First-principles data

HISS run on Rh3Sn [I4/mmm], -3% (100) biaxial strain finished: lowest optical phonon at the zone centre (negative if imaginary) = -80.82 cm⁻¹
PBEsol run on ZnTi5 [P-6m2] finished: lowest optical phonon at the zone centre (negative if imaginary) = 42.56 cm⁻¹, resistivity from phonons at 300 K (in the basal plane) = 51.77 μΩ cm, resistivity from phonons at 300 K (along c) = 121.9 μΩ cm, electron-phonon coupling constant λ = 0.538, electrons' mean free path at 300 K = 2.354 nm